Simulation summary

We ran HSE06@PBE on PbGeO2 (Cm) (on the lattice of SnGeO2) and found that its calculated E_gap is 2.4 eV.
We ran rev-vdW-DF2 on ThZn2 (P6/mmm) (+1.2% shear strain between [1-100] and [11-20]) and found that its calculated E_gap is 0.0 eV.
When CrFePtPd (Pmm2) (+3.38% shear strain between [001] and [010]) is calculated with vdW-DF-cx, the calculated E_gap is 0.0 eV.
When Hg2AsF (R3m) (at 2 GPa) is calculated with PBEsol, the calculated E_gap is 0.0 eV.